## isolated slab of 6 cation layers cut parallel to the (100) plane of β-Ga₂O₃ (space group C2/m), bare (2×1) cell, 1 Al_Ga per 35 Å², dopants in the outermost cation layer, indexed on a 12.2 × 3.0 × 5.8 Å cell
one-shot HSE06 on r²SCAN+rVV10 orbitals and geometries results
remark: not checked against measurements; the k-mesh can miss a band edge
ionization energy (IE) on the side nearer the dopant atoms: 8.13 eV
IP (far surface): 8.18 eV
depth of the conduction band minimum below the vacuum level of the face near the dopants: 4.03 eV
electron affinity of the far surface: 4.08 eV
calculated E_gap (counting any surface states): 4.1 eV